Compound  Symmetry  System  Method  on-site force constant along the stiffest axis (all other atoms fixed) [eV/Å²]  Second-largest eigenvalue of the single-atom Hessian (all other atoms frozen) [eV/Å²]  on-site IFC (softest axis, other atoms fixed) [eV/Å²]
4H-silicon carbide  -  phosphorus-carbon pair (P_C–C_i), 4H polytype, charge +1, C1 symmetry, atom: the defect's C, with 1 C, 2 Si and 1 P as neighbours  r²SCAN  46.6  19.9  4.18
monoclinic hafnia  P21/c  oxygen-oxygen pair (O_i–O_i), charge +2, C1 symmetry, atom: the defect's O with the longer distance to its nearest O, with 1 O and 3 Hf as neighbours  r²SCAN  25.5  10.5  3.83
diamond cubic silicon  Fd-3m  boron-tellurium pair (B_Si–Te_Si), charge +1, C3v symmetry, atom: the defect's B, with 3 Si and 1 Te as neighbours  r²SCAN  13.9  13.7  6.28
low quartz (silicon dioxide)  -  aluminum-gallium pair (Al_Si–Ga_Si), charge -1, C1 symmetry, atom: the defect's Al, with 4 O as neighbours  r²SCAN  37.8  32.0  18.2